According to RPBE at r2SCAN's lattice, the B_Al–Hf_Al pair in AlN (charge +1, C1 symmetry) has an average distance between the defect B atom and 4 neighboring N atoms of 1.661 Å.